Calculated properties

1. WCrN<sub>2</sub> (space group R3m), (11-20) face, film thickness 4.3 Å: HSE06 (remark: not the ground state) calculated band gap 0.00 eV